Computed values

formula  case  theory  remark  energy of the molecule beside the bond before it reacts (relative to the free gas and the empty glass) [eV]
C96H54 model of a-C:H at 36 at% H  reaction C=C + HF → C(F)-CH of one molecule with one C=C bond, at one 1.34 Å bond picked as typical, with the attacked C bonded to 3 C, and the double bond's other C to 1 H and 2 C at angles of 118° and 118° to the bond  r²SCAN on r²SCAN+rVV10 geometries  not checked against measurements; the glass is a bond-switching model  1.17
SiO2 glass of ordinary density modelled by the bond-switching method  reaction Si-O + HF → Si-F + H-O of one molecule with one Si-O bond, breaking one 1.62 Å bond, chosen for its low saddle-point energy, between an attacked Si with 4 O ligands and a leaving O linking 2 Si at an angle of 122°  rev-vdW-DF2 on r²SCAN+rVV10 geometries  not checked against measurements; the glass is a bond-switching model  -0.39
amorphous silicon oxycarbide with 9% C and no H (modelled as Si42C10O64)  reaction Si-O + HF → Si-F + H-O of one molecule with one Si-O bond, at one 1.6 Å bond picked as typical, with the attacked Si bonded to 3 O and 1 C, and the leaving O to 2 Si at an angle of 131° to the bond  rev-vdW-DF2 on r²SCAN+rVV10 geometries  not checked against measurements; the glass is a bond-switching model  -0.37
H-containing amorphous SiBCN (8 at.% H, simulated as Si28B24N54C8H10)  reaction Si-C + H2 → Si-H + H-C of one molecule with one Si-C bond, at one 1.77 Å bond picked for a low transition state and for a low product, with the attacked Si bonded to 2 N and 1 C, and the leaving C to 1 B and 2 Si at angles of 110° and 117° to the bond  r²SCAN+rVV10  not checked against measurements; the glass is a bond-switching model; this glass's gap and easiest reactions may be those of defects  -0.14
a-SiC:H (42 at.% H, Si40C44H60)  reaction Si-Si + NH3 → Si-NH2 + H-Si of one molecule with one Si-Si bond, at a representative 2.33 Å Si–Si bond, attacked Si coordinated by 1 H, 1 C and 2 Si, leaving Si by 3 C and 1 Si at 99°, 103° and 114° to the bond  PBE0-D3(BJ) on r²SCAN+rVV10 geometries  not checked against measurements; the glass is a bond-switching model; other bonds change too  1.09
a-SiCN:H with 39 at.% H (modeled as Si36N22C28H54)  reaction Si-CH3 + HBr → Si-Br + CH4 of one molecule with one Si-CH3 bond, a single typical 1.86 Å bond between the attacked Si (bound to 2 N, 2 C) and the leaving C (bound to 3 H, 1 Si, angles to the bond 110°, 111°, 112°)  PBE0-D3(BJ) on r²SCAN+rVV10 geometries  not checked against measurements; the glass is a bond-switching model  -0.33
amorphous Hf2Si2O5N2  reaction Si-O + H2O → Si-OH + H-O of one molecule with one Si-O bond, at one 1.62 Å bond picked for a low transition state and for a low product, with the attacked Si bonded to 3 O and 1 N, and the leaving O to 2 Si at an angle of 132° to the bond  PBE0-D3(BJ) on r²SCAN+rVV10 geometries  not checked against measurements; a learned potential made the glass; other bonds change too; the search is unsure in glasses with a metal; includes a lasting rearrangement of the glass  -1.51
amorphous-phase Si2N2O  reaction Si-N + HF → Si-F + H-N of one molecule with one Si-N bond, one site chosen for a low TS energy: bond length 1.73 Å, Si under attack bound to 3 O and 1 N, departing N bound to 3 Si at 116° and 123° from the bond  r²SCAN+rVV10  not checked against measurements; a learned potential made the glass  -0.33